First-principles data

Formula  Space group  System  Theory  Remark  Result  lab value
tetragonal Al2CuPt3  P4/mmm  (110) slab, 6.0 Å thick layer  HSE06 hybrid DFT  doubtful  density of states within about 0.2 eV of the Fermi level 0.388 states/eV per atom  -
monoclinic GeNiP3  Cc  (010) slab, 21.1 Å thick layer  HSE06 hybrid DFT  -  density of states within about 0.2 eV of the Fermi level 0.219 states/eV per atom  -
Cu2Si  P-62m  -  DFT (PBEsol)  -  density of states within about 0.2 eV of the Fermi level 0.233 states/eV per atom  -
trigonal LaP2Pt2Sr  P-3m1  (11-20) slab, 8.3 Å thick layer  r2SCAN+SOC  -  density of states within about 0.2 eV of the Fermi level 0.568 states/eV per atom  -
tetragonal ordered Ta2Ge0.5Si0.5  P4/mcc  (101) slab, 5.9 Å thick layer  rev-vdW-DF2  -  density of states within about 0.2 eV of the Fermi level 0.930 states/eV per atom  -
hexagonal NV2Zn  P6_3/mmc  -  HSE06 hybrid DFT  -  density of states within about 0.2 eV of the Fermi level 0.484 states/eV per atom  -
tetragonal BaIrRhSn2  P4/nmm  (100) slab, 4.6 Å thick layer  r2SCAN+SOC  -  density of states within about 0.2 eV of the Fermi level 0.591 states/eV per atom  -
Zn3Al  P4/mmm  (110) surface, 5.9 Å film  r2SCAN meta-GGA  doubtful  density of states within about 0.2 eV of the Fermi level 0.447 states/eV per atom  -
Fe3Si  P63/mmc  -  r2SCAN+SOC  -  density of states within about 0.2 eV of the Fermi level 0.534 states/eV per atom; largest spin moment on one atom 2.290 μB; largest orbital moment on one atom, in size 0.041 μB  Fe3Si (D0_3 (AlFe3 type), Fm-3m): ordered moment 2.2 μB (for Fe, 0 K, C site)
orthorhombic AlO4W  Cmmm  (010) slab, 10.0 Å thick layer  HSE06 hybrid DFT  -  density of states within about 0.2 eV of the Fermi level 0.158 states/eV per atom  -
tetragonal AlMgRh2  P4/mmm  (110) slab, 4.2 Å thick layer  SCAN+rVV10  -  density of states within about 0.2 eV of the Fermi level 0.614 states/eV per atom  -
TaNbW2  P4/mmm  (110) surface, 4.5 Å film  DFT (PBEsol)  doubtful  density of states within about 0.2 eV of the Fermi level 1.426 states/eV per atom  -
hexagonal AlN2SiTi4  P-6m2  (11-20) slab, 4.4 Å thick layer  HSE12s  -  density of states within about 0.2 eV of the Fermi level 0.488 states/eV per atom  -
orthorhombic PdV4  Fmmm  (100) slab, 7.7 Å thick layer  DFT (PBEsol)  -  density of states within about 0.2 eV of the Fermi level 1.302 states/eV per atom  -
orthorhombic AgGe2Ir  Pmn2_1  (100) slab, 3.7 Å thick layer  optB88-vdW  -  density of states within about 0.2 eV of the Fermi level 0.666 states/eV per atom  -
tetragonal AgAl2V  P4/mmm  -  DFT (PBEsol)  -  density of states within about 0.2 eV of the Fermi level 0.408 states/eV per atom; mean Fermi velocity 4.142 10⁵ m/s; shear modulus (Hill average) 57.30 GPa; Young's modulus (Hill average) 149.9 GPa; elastic constant C11 273.6 GPa; elastic constant C12 35.50 GPa  -
fcc neptunium dihydride  -  (111) slab, 5.9 Å thick layer  r2SCAN meta-GGA  not the ground state  density of states within about 0.2 eV of the Fermi level 0.632 states/eV per atom; spin polarisation near the Fermi level 82.36 %; largest spin moment on one atom 3.118 μB  -
tetragonal CoGe3La  I4mm  (100) slab, 8.6 Å thick layer  optPBE-vdW  -  density of states within about 0.2 eV of the Fermi level 0.602 states/eV per atom  -
orthorhombic Ni2Sc2Si  Immm  (100) slab, 3.9 Å thick layer  r2SCAN+rVV10  -  density of states within about 0.2 eV of the Fermi level 0.854 states/eV per atom  -
Ca2Mg2Cu  R-3m  (11-20) surface, 10.4 Å film  r2SCAN meta-GGA  -  density of states within about 0.2 eV of the Fermi level 0.710 states/eV per atom  -
tetragonal TeY5  P4/mmm  (110) slab, 13.4 Å thick layer  r2SCAN meta-GGA  -  density of states within about 0.2 eV of the Fermi level 1.379 states/eV per atom  -
tetragonal HfN5Nb4  I4/m  (100) slab, 14.1 Å thick layer  HISS  -  density of states within about 0.2 eV of the Fermi level 0.200 states/eV per atom  -
tetragonal GeLa3N  P4/mbm  (100) slab, 3.5 Å thick layer  DFT (PBEsol)  -  density of states within about 0.2 eV of the Fermi level 1.570 states/eV per atom  -
SrY4Rh5  P4/mmm  (110) surface, 4.8 Å film  r2SCAN meta-GGA  doubtful  density of states within about 0.2 eV of the Fermi level 0.508 states/eV per atom  -